Computed values

Ti3AlC4 (Pm-3m), dilute Sb solute by r2SCAN (remark: it replaces Al; with a chemical potential of -0.39 eV for the replaced atom) => E_sol relative to the pure solute element 1.85 eV
C2TaTi (No. 123), isolated Al solute atom by r2SCAN (remark: it replaces Ti; with a chemical potential of -2.14 eV for the replaced atom) => E_sol relative to the pure solute element 0.64 eV